With r2SCAN+rVV10, we obtain for the fcc Ag(100)/sodalite-type Ca4Al6O13(100) interface a minimum interfacial distance of 2.32 angstrom and an interface dipole Δ of 2.19 eV. With r2SCAN+rVV10, we obtain for the hexagonal V2AlC(0001)/orthorhombic Ta3N5(110) interface a minimum interfacial distance of 1.89 angstrom and an interface dipole Δ of 0.590 eV. Calculations on the cubic TiN(100)/cubic CdF2(110) interface with r2SCAN+rVV10 yield a minimum interfacial distance of 1.95 angstrom and an interface dipole Δ of -0.996 eV. Calculations on the hexagonal Cr2AlC(0001)/trigonal MgBr2(0001) interface with r2SCAN+rVV10 yield a minimum interfacial distance of 2.71 angstrom and an interface dipole Δ of 1.86 eV. Calculations on R32 Ni3Se2(10-11) on P63mc InN(11-20) with r2SCAN+rVV10 yield a minimum interfacial distance of 1.96 angstrom and an interface dipole Δ of 0.0963 eV. Calculations on Fd-3m TiW(110) [bcc (110)] on Imma Zn2SnO4(100) [spinel (110)] with r2SCAN+rVV10 yield a minimum interfacial distance of 1.90 angstrom and an interface dipole Δ of 0.0270 eV. With r2SCAN+rVV10, we obtain for the tetragonal MgF2(100)/trigonal BeF2(10-10) interface a minimum interfacial distance of 1.58 angstrom. With r2SCAN+rVV10, we obtain for Fm-3m Au(111) on Fm-3m Na2Se(111) a minimum interfacial distance of 2.79 angstrom and an interface dipole Δ of 2.01 eV.